Relaxed structures from a DFT study of one Cl2 molecule on free-standing monolayer h-BN with a triangular 16-atom hole (ten B and six N) whose 12 rim atoms are replaced by O; the relaxed defect's two sides differ

They can include metastable forms, forms that only their symmetry keeps from distorting, and reference structures, such as a clean host or a free molecule. Many lattices were held, and may come from another functional. Learned potentials proposed many of the starting structures, and made any amorphous part.

A sheet (54 B, 2 Cl, 46 N and 12 O atoms), relaxed in r2SCAN+rVV10:
114
Lattice="19.9864 0 0 -9.9932 17.3087 0 0 0 14" pbc="T T F"
O 5.032 1.305 5.53
N 6.165 3.536 5.549
O 3.666 3.669 5.546
B 9.999 8.692 5.549
N 9.998 10.175 5.54
B 11.278 10.884 5.54
O 11.363 12.272 5.505
B -7.445 12.992 5.54
O -7.403 14.383 5.489
O -6.181 16.504 5.517
O 14.966 1.306 5.589
N 7.482 1.408 5.595
N 9.999 1.421 5.622
N 12.516 1.408 5.616
B 6.192 2.073 5.556
B 8.737 2.135 5.594
B 11.26 2.135 5.603
B 13.805 2.075 5.59
N 13.832 3.536 5.572
N 8.728 3.578 5.564
N 11.269 3.578 5.573
O -1.219 3.668 5.559
O 1.229 3.668 5.556
O 16.33 3.67 5.557
B -2.444 4.33 5.582
B 0.005 4.327 5.588
B 2.455 4.329 5.577
B 4.912 4.289 5.558
B 7.449 4.276 5.556
B 9.998 4.3 5.562
B 12.548 4.277 5.569
B 15.085 4.29 5.573
N 4.981 5.739 5.587
N 7.484 5.733 5.557
N 9.998 5.748 5.551
N 12.513 5.734 5.565
N 15.016 5.74 5.596
N -2.474 5.77 5.635
N 2.484 5.769 5.633
B -3.731 6.477 5.636
B 3.741 6.476 5.632
B 6.238 6.462 5.581
B 8.744 6.473 5.553
B 11.253 6.473 5.557
B 13.759 6.463 5.589
N 6.251 7.912 5.603
N 8.754 7.934 5.554
N 11.243 7.934 5.555
N 13.746 7.913 5.606
B 7.5 8.647 5.582
B 12.497 8.649 5.58
N 7.497 10.098 5.591
N 12.499 10.099 5.579
B -6.23 10.805 5.627
B 6.24 10.802 5.64
B 8.72 10.88 5.558
N -6.214 12.246 5.622
N 6.223 12.245 5.65
O 8.632 12.271 5.551
B 7.456 12.984 5.6
N -4.974 14.394 5.647
O 7.42 14.383 5.601
B -6.223 15.114 5.552
B 6.231 15.117 5.631
N -3.734 16.54 5.634
O 6.194 16.504 5.608
B -4.996 17.234 5.56
B 5.007 17.236 5.621
B -2.494 17.275 5.641
N 0.005 5.77 5.653
B -1.236 6.494 5.673
B 1.247 6.493 5.674
N -3.74 7.917 5.677
N -1.241 7.928 5.726
N 1.252 7.928 5.728
N 3.75 7.916 5.675
B -2.493 8.64 5.724
B 2.503 8.639 5.724
B 5.001 8.633 5.653
B 14.996 8.635 5.654
N -4.987 10.077 5.676
N 4.997 10.075 5.68
B -3.738 10.795 5.727
B 3.748 10.794 5.73
N -3.729 12.235 5.734
N 3.739 12.234 5.741
B -4.969 12.957 5.671
B 4.978 12.955 5.695
N -2.482 14.394 5.74
N 2.493 14.394 5.747
N 4.986 14.393 5.682
B -3.727 15.107 5.678
B -1.24 15.121 5.737
B 1.25 15.121 5.741
B 3.737 15.107 5.701
N 3.746 16.54 5.666
N -1.242 16.563 5.691
N 1.253 16.563 5.697
B 0.005 17.287 5.672
B 2.504 17.275 5.661
B 0.005 8.646 5.752
N -2.491 10.078 5.758
N 0.005 10.082 5.789
N 2.501 10.077 5.759
B -1.243 10.798 5.787
B 1.253 10.798 5.787
N -1.239 12.237 5.796
N 1.25 12.237 5.796
B -2.483 12.955 5.762
B 0.005 12.959 5.792
B 2.493 12.955 5.766
N 0.005 14.401 5.769
Cl 9.653 14.983 7.238
Cl 11.177 15.091 8.511

A sheet (54 B, 2 Cl, 46 N and 12 O atoms), relaxed in r2SCAN+rVV10:
114
Lattice="19.9864 0 0 -9.9932 17.3087 0 0 0 14" pbc="T T F"
Cl 19.382 0.8 6.917
O 5.027 1.326 6.894
O 14.96 1.326 6.899
N 7.477 1.429 6.935
N 12.51 1.429 6.937
B 6.187 2.095 6.907
B 13.8 2.094 6.911
B 8.731 2.156 6.93
B 11.255 2.156 6.932
N 6.16 3.557 6.899
N 8.723 3.599 6.906
N 11.263 3.599 6.908
N 13.826 3.556 6.903
O -1.226 3.688 6.913
O 1.225 3.691 6.91
O 3.662 3.69 6.899
O 16.325 3.689 6.905
B 0.003 4.348 6.939
B 4.907 4.311 6.907
B 7.443 4.298 6.901
B 9.993 4.321 6.902
B 12.542 4.297 6.905
B 15.078 4.31 6.913
B -2.453 4.351 6.931
B 2.451 4.351 6.926
N 4.976 5.761 6.929
N 7.478 5.755 6.902
N 9.993 5.77 6.895
N 12.508 5.754 6.907
N 15.01 5.76 6.937
B 6.233 6.484 6.923
B 8.738 6.494 6.899
B 11.247 6.494 6.902
B 13.753 6.483 6.93
N 6.245 7.934 6.939
N 13.74 7.933 6.948
N 8.749 7.955 6.902
N 11.237 7.955 6.905
B 7.494 8.67 6.922
B 9.993 8.714 6.9
B 12.491 8.669 6.928
N 7.492 10.12 6.927
N 12.494 10.12 6.933
N 9.993 10.196 6.897
B 8.713 10.905 6.904
B 11.271 10.903 6.906
O 8.628 12.294 6.894
O 11.357 12.293 6.895
B -7.451 13.009 6.922
B 7.45 13.013 6.921
O -7.412 14.404 6.902
O 7.409 14.404 6.902
B -6.226 15.138 6.93
B 6.228 15.135 6.933
Cl 10.384 16.385 6.913
O -6.185 16.524 6.901
O 6.185 16.524 6.905
B -5 17.256 6.921
B 5.001 17.255 6.926
B 9.993 -0.001 6.995
N 9.993 1.442 6.951
N -2.48 5.79 6.978
N -0.001 5.79 6.995
N 2.479 5.791 6.971
B -3.737 6.497 6.976
B -1.242 6.514 7.012
B 1.242 6.514 7.008
B 3.736 6.498 6.968
N -3.746 7.937 7.012
N 3.745 7.938 7.002
B -4.996 8.655 6.991
B 2.497 8.66 7.044
B 4.995 8.655 6.982
N -4.993 10.097 7.011
N 4.992 10.097 7.002
B -6.235 10.824 6.972
B 3.742 10.816 7.046
B 6.234 10.825 6.967
N -6.219 12.267 6.972
N 6.218 12.267 6.971
B -4.973 12.977 7.009
B 4.972 12.977 7.009
N -4.979 14.414 6.99
N 4.978 14.414 6.995
B -3.731 15.127 7.01
B 3.731 15.127 7.014
N -3.739 16.561 6.973
N -1.247 16.583 7.014
N 1.247 16.583 7.017
N 3.739 16.561 6.979
B -2.498 17.296 6.975
B 2.498 17.295 6.978
N -1.247 7.948 7.055
N 1.246 7.949 7.051
B -2.498 8.66 7.051
B 0 8.667 7.073
N -2.496 10.098 7.077
N -0.001 10.102 7.102
N 2.495 10.098 7.073
B -3.743 10.816 7.051
B -1.248 10.819 7.099
B 1.247 10.819 7.098
N -3.733 12.255 7.055
N -1.245 12.257 7.106
N 1.244 12.257 7.106
N 3.732 12.255 7.054
B -2.488 12.975 7.077
B 0 12.98 7.103
B 2.487 12.975 7.078
N -2.487 14.414 7.058
N -0.001 14.421 7.083
N 2.486 14.414 7.061
B -1.245 15.142 7.055
B 1.244 15.142 7.057
